Computed values

Task: estimate the r2SCAN+SOC result for MgSnTe2 [R-3m] (remark: The undoped crystal's own electrons and holes change the coefficient by 10 μV/K or more up to 10¹⁹ per cm³ at 300 K, up to 10²⁰ at 600 K and up to 10²⁰ at 900 K, and the second set's often at heavier doping and lower temperature too. Those values, of which some even have their sign reversed, hang on the overlap, and on giving electrons and holes the same relaxation time. r2SCAN can close a real gap. HSE06 gives these bands no gap).
Answer: ni at 300 K 2.3e+19 cm^-3, ni at 600 K 3.8e+19 cm^-3 and ni at 900 K 6e+19 cm^-3